Simulation summary

O vacancy with two H inside, in amorphous InGaZnO (cation ratio In:Ga:Zn = 1:4:1), n = 8 electron-trap sites, E<sub>F</sub> = E<sub>CBM</sub> / HSE06 (remark: a learned potential made the glass; not checked against measurements) / fraction of sites for which q = +2 is the stable charge state 62 % / fraction of sites for which q = 0 is the stable charge state 38 %
O vacancy with two H inside, in amorphous InGaZnO (cation ratio In:Ga:Zn = 4:2:3), n = 6 electron-trap sites, E<sub>F</sub> = E<sub>CBM</sub> / DD-PBE0 (remark: a learned potential made the glass; not checked against measurements) / fraction of sites for which q = +2 is the stable charge state 100 %
an O vacancy in amorphous In-Ga-Zn oxide (In:Ga:Zn = 2:1:1), 31 sampled sites that can trap electrons, Fermi level at the conduction band minimum / HSE06 (relaxed in HSE06) (remark: a learned potential made the glass; not checked against measurements) / fraction of sites for which q = +2 is the stable charge state 68 % / fraction of sites for which q = 0 is the stable charge state 32 %
V_O in a-InGaZnO<sub>4</sub> (cooling rate 270 K/ps), n = 32 electron-trap sites, E<sub>F</sub> = E<sub>CBM</sub> / r²SCAN (remark: a learned potential made the glass; not checked against measurements) / fraction of sites for which q = +2 is the stable charge state 78 % / fraction of sites for which q = 0 is the stable charge state 22 %
O-vacancy defect in a-In-Ga-Zn-O of metal composition In:Ga:Zn = 3:2:1 (atomic), n = 28 electron-trap sites, E<sub>F</sub> = E<sub>CBM</sub> / HSE06 (relaxed in HSE06) (remark: a learned potential made the glass; not checked against measurements) / fraction of sites for which q = +2 is the stable charge state 68 % / fraction of sites for which q = 0 is the stable charge state 32 %
O-vacancy defect in a-In-Ga-Zn-O of metal composition In:Ga:Zn = 5:1:3 (atomic), n = 22 electron-trap sites, E<sub>F</sub> = E<sub>CBM</sub> / DD-PBE0 (remark: a learned potential made the glass; not checked against measurements) / fraction of sites for which q = +2 is the stable charge state 59 % / fraction of sites for which q = 0 is the stable charge state 41 %
an O vacancy in amorphous In-Ga oxide (In:Ga = 2:1), 30 sampled sites that can trap electrons, Fermi level at the conduction band minimum / HSE06 (remark: a learned potential made the glass; not checked against measurements) / fraction of sites for which q = +2 is the stable charge state 90 % / fraction of sites for which q = 0 is the stable charge state 7 % / fraction of sites for which q = +1 is the stable charge state 3 %